Computed values

[r²SCAN+rVV10] CsCl-type BeCu, wavelength: 633, thickness: 10: lowest of the three principal plasma energies = 9.75 eV, width of the transparency window above the lowest plasmon = 0.00 eV, reflectivity R(λ = 633 nm) = 96 %, −ε1/ε2 at 633 nm = 12.17, lightness L* = 98, color coordinate a* = -3